{"compound": "NbMoNi₄Al₂", "space_group": "P4/mmm, #123", "system": "applied [001]–[100] shear of +3%", "method": "DFT (PBEsol)", "average nearest-neighbor distance ⟨dNN⟩ [Å]": 2.504, "d_min(Mo–first shell) [Å]": 2.509, "longest Mo–X distance (X = first-shell neighbor) [Å]": 2.545}